DFT results

SrAg2GeS2Se2 (No. 5) by r2SCAN meta-GGA => volume 24.2 Å³ per atom
C4H3IN2 (No. 62) by rVV10 => hole mass (harmonic mean over directions) 1.623 m_e, shear modulus (Hill average) 5.83 GPa, Young's modulus (Hill average) 15.50 GPa, Poisson's ratio (Hill average) 0.328